Computed values

According to harmonic transition-state theory on r²SCAN+rVV10//rev-vdW-DF2, the reaction Al(acac)Cl* → AlCl* + acac* on Al/Sc-terminated Al3Sc(111) (acac: acetylacetonate) (remark: the same calculation in rev-vdW-DF2 missed its lab check on barriers; DFT didn't follow the whole path) has a log10 of the forward rate constant in s⁻¹ (200 °C) of 5.0, a log10 of the forward rate constant in s⁻¹ (300 °C) of 6.3, a log10 of the forward rate constant in s⁻¹ (400 °C) of 7.2 and a log10 of the backward rate constant in s⁻¹ (300 °C, per site at unit coverages) of 6.2.